amorphous-phase InGaZnO4, In atom (bonded to 5 O; 2.90 Å from the defect) at interstitial H (charge -1; as H on metal; nearest metals Ga at 1.6 Å, Zn at 1.7 Å, In at 2.9 Å, Zn at 3.0 Å and Zn at 3.5 Å) by HSE06 on r2SCAN geometries (remark: such values missed their lab check, which had only other elements; a learned potential made the glass; usually not the lowest form at this charge; includes a lasting rearrangement of the glass) => ¹¹⁵In quadrupole coupling C_Q (eQV_zz/h) 157 MHz